First-principles data

Crystal, Symmetry, Case, Theory, Remark, Result
germanium substituting for a single silicon atom 0.6 Å beneath the nickel-terminated (100) surface of delta-Ni2Si, -, axes chosen so that b < a < c, rev-vdW-DF2, this method missed its lab check on pure metals, "segregation energy (from the like site 3.5 Å deep, negative if this site is favored) -0.55 eV"
cubic GaN, #216, "Ga-site In at the (111) ISF, charge state 0", HSE06 on r2SCAN geometries, not checked against measurements, "segregation energy (on the site nearest the fault plane, negative if bound) -0.001 eV; segregation energy (on the lowest site near the fault, negative if bound) -0.007 eV"
cubic Cu, #225, rhenium on the copper sublattice at the γ_us configuration for (111) slip by 1/6[11-2], PBEsol on r2SCAN geometries, not checked against measurements, "segregation energy (on the site nearest the fault plane, negative if bound) 0.029 eV; segregation energy (on the lowest site near the fault, negative if bound) -0.010 eV"
cubic AlNi, #221, "Ta substituting for Ni at the (110) antiphase boundary, displacement vector 1/2[1-11], after lateral displacement from the ideal structure", DFT-r2SCAN, not checked against measurements, "segregation energy (on the site nearest the fault plane, negative if bound) -0.738 eV"
cubic SeZn, #216, "Se vacancy at the coherent (111) twin boundary, rotational twin, charge state 0", DFT-r2SCAN, not checked against measurements, "segregation energy (on the site nearest the fault plane, negative if bound) -0.005 eV; segregation energy (on the lowest site near the fault, negative if bound) -0.007 eV"
cubic AlRu, #221, "Al-site Nb at the (110) generalized stacking fault, at the energy maximum along the [001] slip path,", DFT-r2SCAN, "not checked against measurements; the reference site may not be converged; this method probably overstates the magnetism; the straight path's top, though a path that relaxes sideways is lower", "segregation energy (on the site nearest the fault plane, negative if bound) 0.853 eV; segregation energy (on the lowest site near the fault, negative if bound) -0.008 eV"
cubic AsIn, #216, "Si_In at the (111) CTB, rotational twin, charge state +1", DFT-r2SCAN, not checked against measurements, "segregation energy (on the site nearest the fault plane, negative if bound, from the side of the polar fault on which the guest's energy is lower) 0.030 eV; segregation energy (on the lowest site near the fault, negative if bound, from the side of the polar fault on which the guest's energy is lower) -0.012 eV"
Au, Fm-3m, interstitial C at the intrinsic stacking fault on (111), RPBE on rescaled r2SCAN geometries (VASP), not checked against measurements, "segregation energy (on the lowest site in the fault, negative if bound) -0.161 eV"
cubic AlRh, #221, "Ta substituting for Rh at the (110) antiphase boundary, displacement vector 1/2[1-11], after lateral displacement from the ideal structure", DFT-r2SCAN, not checked against measurements; the guest's magnetic state differs between sites, "segregation energy (on the site nearest the fault plane, negative if bound) -0.991 eV"
hexagonal Si, #194, "substitutional B on the Si site at the I3 (T2) (0001) stacking fault, charge state -1", HSE06 on r2SCAN geometries (VASP), not checked against measurements, "segregation energy (on the site nearest the fault plane, negative if bound) -0.012 eV; segregation energy (on the lowest site near the fault, negative if bound) -0.041 eV"
"Ta-doped Ti(0001) (one substitutional dopant, site 2.2 Å below the surface)", -, -, rev-vdW-DF2, "this method missed its lab check on pure metals; magnetic, but relaxed without spin; reference state: magnetic, but relaxed without spin", "segregation energy (from the like site 4.5 Å deep, negative if this site is favored) 0.00 eV"
hexagonal Ru, #194, hydrogen interstitial at the I_2 intrinsic stacking fault on the (0001) plane, PBEsol on r2SCAN geometries, not checked against measurements, "segregation energy (on the lowest site in the fault, negative if bound) -0.182 eV"
Si-terminated MnP-type RhSi(011) with one Si atom replaced by S at a depth of 1.4 Å, -, "sulfur atom shifts off its nominal site on relaxing, crystal axes b < a < c", r2SCAN+rVV10 on rescaled rev-vdW-DF2 geometries, "the same calculation in rev-vdW-DF2 missed its lab check on pure metals; reference state: run without spin, though it may be magnetic", "segregation energy (from the like site 4.2 Å deep, negative if this site is favored) -0.53 eV"
AlN, F-43m, "P on N's site at the intrinsic stacking fault on (111), charge 0", r2SCAN (VASP), not checked against measurements, "segregation energy (on the site nearest the fault plane, negative if bound) 0.238 eV; segregation energy (on the lowest site near the fault, negative if bound) -0.039 eV; change in the fault energy per 1% of sites (of the N sites, estimated for a dilute random solution) 2.7 mJ/m²"
cubic Al3Sc, #221, "Cu substituting for Sc at the (111) superlattice intrinsic stacking fault (SISF), rigid-body shift (1/3)[-1-12]", DFT-r2SCAN, not checked against measurements; a lower structure may be missing, "segregation energy (on the site nearest the fault plane, negative if bound) -0.445 eV; change in the fault energy per 1% of sites (estimated for a dilute random solution) -7.9 mJ/m²"
B in place of one Si atom 1.5 Å below the Si-terminated CoSi2(111) surface, -, -, rev-vdW-DF2, "this method missed its lab check on pure metals; the thin clean slab is slightly more stable with its upper planes slid; reference state: a whole plane shifted sideways, so it may depend on the slab's size", "segregation energy (from the like site 6.1 Å deep, negative if this site is favored) 0.02 eV"
cubic CSi, #216, "Si-site Zr at the (111) ISF, charge state 0", r2SCAN (VASP), not checked against measurements, "segregation energy (on the site nearest the fault plane, negative if bound) -0.223 eV; segregation energy (on the lowest site near the fault, negative if bound) -0.227 eV; change in the fault energy per 1% of sites (of the Si sites, estimated for a dilute random solution) -6.8 mJ/m²"
Co/Si-terminated CoSi(100) with one Co atom 0.9 Å below the surface replaced by Al, -, structural relaxation displaces aluminum from the site, rev-vdW-DF2, this method missed its lab check on pure metals, "segregation energy (from the like site 4.3 Å deep, negative if this site is favored) -0.99 eV"
hexagonal InN, #186, "Ca replacing In at the I_2 fault, (0001) plane,, charge state -1", DFT-r2SCAN, not checked against measurements, "segregation energy (on the site nearest the fault plane, negative if bound, from the side of the polar fault on which the guest's energy is lower) 0.128 eV; segregation energy (on the lowest site near the fault, negative if bound, from the side of the polar fault on which the guest's energy is lower) 0.057 eV"
cubic Ge, #227, "Ag occupying an interstitial site at a (111) extrinsic fault, charge state +1", r2SCAN (VASP), not checked against measurements, "segregation energy (on the lowest site in or beside the fault, negative if bound) -0.240 eV"
cubic Ir, #225, niobium on the iridium sublattice at the γ_us configuration for (111) slip by 1/6[11-2], RPBE on r2SCAN geometries, not checked against measurements, "segregation energy (on the site nearest the fault plane, negative if bound) -0.050 eV; segregation energy (on the lowest site near the fault, negative if bound) -0.169 eV"
cubic Ag, #225, Ag-site Li at the (111) ISF, RPBE on rescaled r2SCAN geometries (VASP), not checked against measurements, "segregation energy (on the site nearest the fault plane, negative if bound) -0.004 eV"
cubic Rh, #225, Bi_Rh at the (111) CTB, RPBE on r2SCAN geometries, not checked against measurements, "segregation energy (on the site nearest the fault plane, negative if bound) -0.034 eV; segregation energy (on the lowest site near the fault, negative if bound) -0.039 eV"
cubic Pt, #225, Pt-site Si at the (111) ISF, PBEsol on r2SCAN geometries, "not checked against measurements; a lower structure may be missing; may be too low, as whole planes slid", "segregation energy (on the site nearest the fault plane, negative if bound) -0.486 eV"
cubic C, #227, "Sb_C at the (111) CTB, q = 0, impurity together with the carrier it contributes, as at high dopant concentration", HSE06 on r2SCAN geometries, not checked against measurements; the cell has little or no gap, "segregation energy (on the site nearest the fault plane, negative if bound) -0.283 eV"
hexagonal Zr, #194, "Sb replacing Zr at the I_2 fault, (0001) plane,", PBEsol on r2SCAN geometries, not checked against measurements, "segregation energy (on the site nearest the fault plane, negative if bound) -0.336 eV"
cubic Ta, #229, "Si_Ta at the (112) CTB, translated along the interface relative to the ideal geometry", RPBE on r2SCAN geometries, not checked against measurements, "segregation energy (on the site nearest the fault plane, negative if bound) -0.174 eV"
In in place of one Ir atom 0.8 Å below the Si-terminated IrSi(011) surface, -, "axes b < a < c, In relaxes off the site", BEEF-vdW on rescaled rev-vdW-DF2 geometries, "the same calculation in rev-vdW-DF2 missed its lab check on pure metals; reference state: a whole plane shifted sideways, so it may depend on the slab's size", "segregation energy (from the like site 3.5 Å deep, negative if this site is favored) -1.40 eV"
Ni/Si-terminated NiSi(111) with one Ni atom 0.5 Å below the surface replaced by Hf, -, axes chosen so that b < a < c, rev-vdW-DF2, "this method missed its lab check on pure metals; metastable, as a structure with a displaced host atom lies lower; reference state: metastable, as a structure with a displaced host atom lies lower", "segregation energy (from the like site 4.0 Å deep, negative if this site is favored) -1.58 eV"
cubic AsGa, #216, "C_As at the (111) CTB, rotational twin, charge state -1", r2SCAN (VASP), not checked against measurements; uncertain by about 0.005 eV from the potential step across the fault, "segregation energy (on the site nearest the fault plane, negative if bound, from the side of the polar fault on which the guest's energy is lower) 0.047 eV; segregation energy (on the lowest site near the fault, negative if bound, from the side of the polar fault on which the guest's energy is lower) 0.003 eV"
cubic CdTe, #216, "F_Te at the (111) CTB, rotational twin, charge state +1", PBEsol on r2SCAN geometries, not checked against measurements, "segregation energy (on the site nearest the fault plane, negative if bound, from the side of the polar fault on which the guest's energy is lower) -0.019 eV"
Nb, Im-3m, "interstitial C at the coherent twin boundary on (112), after sliding sideways from the ideal structure", PBEsol on r2SCAN geometries, "not checked against measurements; may be too low, as whole planes slid; may not be converged with the cell's size", "segregation energy (on the lowest site in the fault, negative if bound) -0.033 eV"